At the PET-OMat-S (machine-learned potential) level, Tl2HfBr2I4 (C2/m) shows a formation energy per atom of -1.09 eV per atom.
According to r2SCAN, InGa3P2Sb2 (Pm) (-4.5% uniaxial strain along [100]) has an atomic volume of 24.9 Å3/atom.